DFT results

compound, symmetry, functional, result
Pt5InSi, P4/mmm, DFT (r2SCAN), cell volume per atom 16 Å^3/atom
MnAl4, I4/m, "LDA, by the generalised Bloch theorem", spin-spiral stabilisation energy relative to the most stable collinear order (generalised Bloch theorem) 0.0 meV per magnetic atom
GaGeAs, No. 44, hybrid DFT (HSE06), calculated electronic band gap 1.1 eV
Mg2Cd3TeS4, No. 119, DFT (r2SCAN), cell volume per atom 26 Å^3/atom